Calculated properties

optPBE-vdW run on RbAlPH [P63mc] finished: lowest zone-centre optic mode frequency (negative when imaginary) = 62.09 cm-1
evGW0@r2SCAN run on K2PtS2 (potassium platinum sulfide) [#36] finished: calculated direct band gap = 3.471 eV
HSE06+BSE run on Ba3Hf2ZrO9 (barium hafnium zirconium oxide) [#164] finished: RI at 589 nm (incl. excitons) = 2.191
HSEsol run on intermetallic Zr4LiZn3 [#123] finished: DOS within ~0.2 eV of E_F = 0.543 states/eV per atom
PBEsol+U run on Sr3Ti2ZrO9 (strontium titanium zirconium oxide) [#164] finished: mean clamped-ion dielectric constant = 5.374, directionally averaged long-wavelength refractive index = 2.318, optical birefringence (extraordinary minus ordinary) = 0.000
DFT-LDA run on PdSi (palladium silicide) [#221] finished: calculated E_g = 0.0 eV; vs measured: PdSi (B31, Pnma): band gap = 0 eV (a metal, no gap)
r2SCAN+D3(BJ) run on Al1 In4 P2 Sb3 [#8] finished: average volume per atom = 29 Å³ per atom
r2SCAN+D3(BJ) run on In1 S1 Sb3 Te5 [#8] finished: conduction-band effective mass = 0.23 mₑ
PET-MAD-S 1.6+D3(BJ) (machine-learned potential) run on At4 Ba4 Cl3 F1 [#121] finished: average volume per atom = 36 Å³ per atom
PET-OMAD-S (machine-learned potential) run on CaAg2Se2 (calcium silver selenide) [#164] finished: bulk modulus B_0 = 57 GPa
evGW0@r2SCAN run on Ge2 O7 Y2 [#12], (001)-plane biaxial strain: -1% finished: calculated E_g = 6.9 eV
r2SCAN meta-GGA run on intermetallic Hf4Au4In3Ga [#215] finished: hole effective mass m_h* harmonically averaged over directions = 0.511 mₑ, maximum zone-centre vibrational frequency of the computational cell = 183.4 cm-1, mixing energy relative to HfAuIn and HfAuGa in the F-43m structure = 8.794 meV atom⁻¹